First-principles data

compound	symmetry	case	functional	result
MnZn₃O₄	No. 215	-	PBEsol+SOC	net magnetization 0.6 μB per atom
ordered Si₀.₅Sn₀.₅	No. 44	-4.5% uniaxial strain along [001]	SCAN+rVV10	strain energy per atom 13.21 meV/atom; longitudinal stress in uniaxial tension (+) or compression (−) -3.074 GPa
BaYO₂Cl	No. 99	-	PET-MAD-S 1.6+D3(BJ) (machine-learned potential)	bulk modulus B_0 49 GPa
ordered CdS₀.₂Se₀.₈	No. 119	-	r2SCAN	reciprocal of the direction-averaged inverse hole effective mass 0.255 m₀
ordered In₀.₂₅Ga₀.₇₅As₀.₅Sb₀.₅	No. 160	+3% biaxial strain in the (11-20) plane, other dimensions held	r2SCAN	wavenumber of the lowest-lying optical phonon at the Brillouin zone centre (negative if imaginary) 35.60 cm⁻¹
ordered BaScAgTe₂.₅Se₀.₅	No. 38	-	r2SCAN	CBM effective mass 0.64 m₀
Ga₄Al₃NAs₆	No. 160	-	PET-MAD-S 1.6 (machine-learned potential)	volume 21 Å3/atom
stannite-type Cu₂ZnSiTe₄	-	+0.75% uniaxial strain along [110]	PBEsol	volume 26 Å3/atom